Calculated properties

formula	space group	case	functional	remark	result
a-Si₃N₄ slab terminated by NH₂ (4.3 nm⁻²) and NH (4.3 nm⁻²)	-	reaction N-H* + Ru(EtCp)2 → N-Ru(EtCp)* + EtCpH (Ru(EtCp)2 = bis(ethylcyclopentadienyl)ruthenium) at a full inhibitor layer of HCOOH (bound by HCOOH + NH2* → CHO2* + NH3; 4.3 per nm²), 1.16 nm² periodic slab, gas held at 10 Pa	transition-state theory on ωB97M-V//r²SCAN+rVV10	not checked against measurements; its edge-sharing tetrahedra may be unusually reactive; one patch of a glass that a learned potential made; the slab has a lower form; with estimated vibrations	Arrhenius activation energy of the reaction from the adsorbed state (250 °C) 3.42 eV; log10 of the rate constant of the reaction from the adsorbed state in s⁻¹ (250 °C) -20.1; log10 of the reverse rate constant in s⁻¹ (250 °C) 1.3; Arrhenius activation energy of desorption of the gaseous product (250 °C) 1.27 eV; log10 of the rate constant of desorption of the gaseous product in s⁻¹ (250 °C) 6.2; log10 of the reaction probability per collision (250 °C) -27.5
zinc-blende silicon carbide	-	S_C defect	r²SCAN with HSE06 band edges	a further charge may be stable	highest stable charge 2 e; lowest stable charge 0.00 e
gas-phase dissociative electron attachment e⁻ + SiI(NMe2) → SiI⁻ + NMe2	-	-	r²SCAN-D4//ωB97X-D3(BJ)	not checked against measurements	thermochemical threshold energy at 0 K 2.04 eV
Si₃₆N₂₂C₂₈H₅₄ model of a-SiCN:H at 39 at% H	-	reaction Si-CH3 + H2 → Si-H + CH4 of one molecule with one Si-CH3 bond, one representative site: d(Si–C) = 1.88 Å, attacked Si neighbors 4 C, leaving C neighbors 3 H + 1 Si, ∠Si–C–X = 107°, 113°, 115° from this bond	r²SCAN on r²SCAN+rVV10 geometries	not checked against measurements; the glass is a bond-switching model	energy of the molecule beside the bond before it reacts (relative to the free gas and the empty glass) -0.03 eV
zinc-blende GaP	F-43m	Cl on P's site, in its lowest form at each charge	DD-r²SCAN	not checked against measurements	transition level above valence band (+2/0) 1.56 eV; pressure coefficient of the transition level's height above the valence band (+2/0) -23 meV/GPa; pressure coefficient of the transition level's depth below the conduction band (+2/0) 6 meV/GPa
a-SiBCN (8 at.% H, Si₂₈B₂₄N₅₄C₈H₁₀ supercell)	-	reaction B-C + NH3 → B-NH2 + H-C of one molecule with one B-C bond, for a single site chosen for its low-energy transition state, bond length 1.72 Å, the B under attack bound to 1 N and 2 C and the departing C to 4 B, B–C–B angles to the bond 87°, 109° and 119°	r²SCAN on r²SCAN+rVV10 geometries	not checked against measurements; the glass is a bond-switching model; this glass's gap and easiest reactions may be those of defects	energy of the molecule beside the bond before it reacts (relative to the free gas and the empty glass) -1.03 eV
gaseous MoO2Cl2(AsH3)	-	name: (arsine)dichlorodioxomolybdenum	r²SCAN-D4//ωB97X-D3(BJ)	not checked against measurements	vertical ionization energy 9.98 eV; adiabatic ionization energy 8.87 eV; vertical electron affinity 1.33 eV; adiabatic electron affinity (the anion is in loosely held pieces) 2.53 eV; anion vertical detachment energy (the anion is in loosely held pieces) 2.89 eV
adsorbed PF₃ on the Si-terminated (112) surface of tetragonal MoSi₂	-	1.24 nm² of surface per periodic cell	rev-vdW-DF2	the surface itself rearranges	work function (4.8 per nm²) 4.73 eV; mean Bader charge per adsorbate (4.8 per nm²) -0.19 e
acid ionization of [Fe(OH)₂(H₂O)₃] to [Fe(OH)₃(H₂O)]⁻ and H⁺ with loss of H₂O in aqueous solution	-	-	LC-ωPBE-D3(BJ)/SMD//B3LYP-D4 with no outer waters and a literature proton hydration energy	the same calculation in ωB97M-V/SMD missed its lab check; the method's mean absolute error on like measurements is 4.1 log units	pKa at 25 °C 14.3
the reaction CH3CH* + O* → CH3C* + OH* on Cu(111)	-	-	optB88-vdW//rev-vdW-DF2	the same calculation in rev-vdW-DF2 missed its lab check	activation barrier from the separately adsorbed reactants 0.95 eV
reaction CHCCHCHCHO* + O* → CHCCHCHCO* + OH* on the Mo(110) surface	-	-	r²SCAN+rVV10//rev-vdW-DF2	the same calculation in rev-vdW-DF2 missed its lab check	activation barrier from the separately adsorbed reactants 1.51 eV
cubic tantalum	Im3̄m	crystal surface cut parallel to the (3 2 1̄) plane, vicinal to (110), no surface reconstruction	LDA on rescaled PBEsol geometries	not checked against measurements	surface energy 2.94 J/m²
gas-phase dissociative ionization e⁻ + ZnMe(GeH3) → ZnMe⁺ + GeH3 + 2 e⁻	-	-	CCSD(T)//ωB97X-D3(BJ)	not checked against measurements	thermochemical threshold energy at 0 K 10.21 eV
aqueous oxidation of the Si-H bond of Si(SiH3)(NH2)(OH)-H (a cluster model of silicon with nitrogen) by H2O2	-	stepwise oxidation mechanism, 3 additional explicit waters, etchant concentration 1 mol/L	PBE0-D3(BJ)/SMD//B3LYP-D4	this method missed its lab check	Gibbs energy of the reactant complex relative to the separated reactants (25 °C) 23.2 kJ/mol; Gibbs energy of the first transition state relative to the separated reactants (Si-O forms and H transfer, 25 °C) 50.5 kJ/mol; Gibbs energy of the first intermediate relative to the separated reactants (adduct, 25 °C) 52.2 kJ/mol; Gibbs energy of the second transition state relative to the separated reactants (3 H transfers, 25 °C) 49.0 kJ/mol; Gibbs energy of the second intermediate relative to the separated reactants (adduct, 25 °C) -14.3 kJ/mol; Gibbs energy of the third transition state relative to the separated reactants (H-O forms, Si-H breaks, O-O breaks and 2 H transfers, 25 °C) 54.1 kJ/mol
Si(001)-2x1:H containing one surface Sb atom, placed at the closest like site that is not a bonded neighbour of the reaction site	-	reaction H* + H* → H2(g) (recombinative desorption) at the two atoms of one dimer (Si-H and Si-H), Sb not H-terminated, 2.36 nm² slab cell	transition-state theory on RPBE//r²SCAN+rVV10	r2SCAN+rVV10 missed its lab check on barriers	log10 of the rate constant of crossing the barrier in s⁻¹ (400 °C) -5.0; log10 of the rate constant of crossing the barrier in s⁻¹ (600 °C) -0.8; log10 of the rate constant of crossing the barrier in s⁻¹ (800 °C) 1.9; log10 of the rate constant of crossing the barrier in s⁻¹ (1000 °C) 3.7
reaction 3 Ir(C2H4)2Cp(g) + 1/2 Si2Cl6(g) + 3 H2(g) → Ir3Si(s) + 3 CpH(g) + 6 C2H4(g) + 3 HCl(g)	-	-	optB88-vdW//rev-vdW-DF2	this method missed its lab check, putting depositions too far uphill	electronic reaction energy 0.56 eV; reaction free energy with each gas at 1 bar (200 °C) -3.95 eV; reaction free energy with each gas at 1 bar (300 °C) -4.86 eV; reaction free energy with each gas at 1 bar (400 °C) -5.74 eV
I loss from SiI₃N(CH₃)₂* to give SiI₂N(CH₃)₂* and I* on Si-terminated C49-TiSi₂(021) (a axis shortest, b axis longest)	-	-	optB88-vdW//rev-vdW-DF2	not checked against measurements	reaction energy (each species adsorbed separately) -1.47 eV
N_O in amorphous In-Zn oxide (In:Zn = 1:1)	-	O site originally coordinated by two Zn at 1.86 and 1.88 Å and one In at 2.07 Å	r²SCAN	a learned potential made the glass; not checked against measurements, and a related check on crystals missed; one site in one model	transition level above valence band (+1/-1) 0.46 eV
Al(CH3)2Cp adsorbed on Al-terminated θ-CuAl2(001)	-	-	r²SCAN+rVV10//rev-vdW-DF2	the same calculation in rev-vdW-DF2 missed its lab check on binding energies	harmonic free energy of adsorption at 10 Pa (200 °C) 0.29 eV; harmonic free energy of adsorption at 10 Pa (300 °C) 0.61 eV; harmonic free energy of adsorption at 10 Pa (400 °C) 0.93 eV
the gas-phase reaction Sc(vinyl)3 → Sc(vinyl)2 + vinyl	-	-	PBE0-D3(BJ)	-	Sc-C distance to the leaving ligand in the reactant 2.141 Å; total Wiberg-Mayer bond order to the leaving ligand 0.70; relaxed force constant of the bond that breaks 195 N/m; Bader charge on the leaving ligand in the reactant -0.62 e; electronic dissociation energy to unrelaxed fragments 381 kJ/mol
Al3Sc	Pm-3m	N trapped at a vacancy of Al	r²SCAN+rVV10 on rescaled r²SCAN geometries	not checked against measurements	log10 of the vacancies per host atom needed to trap half of the N (100 °C) -9.8; log10 of the vacancies per host atom needed to trap half of the N (400 °C) -5.7; log10 of the vacancies per host atom needed to trap half of the N (800 °C) -3.8
cubic iridium(557) surface	Fm3̄m	vicinal to (111), no surface reconstruction	LDA on rescaled PBEsol geometries	not checked against measurements	surface energy 3.10 J/m²
adsorbed N₂H₄ on amorphous SiO₂ at an OH coverage of 4.1 groups per nm²	-	not dissociated, surface concentration 0.69E14 cm-2	ωB97M-V//r²SCAN+rVV10	the same calculation in r2SCAN+rVV10 missed its lab check; one small patch, and a learned potential made the glass; the surface is metastable, as it has a lower form	adsorption energy (negative if bound) -1.02 eV
amorphous InGaZnO4 with 6.9 OH per nm²	-	surface O atom (bonded to H and In, and to Al of the adsorbate; 0.3 Å above the adsorbate-free surface's top heavy atom) beside the adsorbed product of the step O-AlMe2* + H2O → O-AlMe(OH)* + CH4 (earlier: AlMe3 monomer binds at O-H and loses Me as CH4), coverage 0.86 per nm²	r²SCAN+rVV10	one small patch, and a learned potential made the glass; the surface is metastable, as it has a lower form; the product may have lower forms	bond length O-H 0.96 Å; bond length O-In 2.18 Å; bond length O-Al (to the adsorbate) 1.83 Å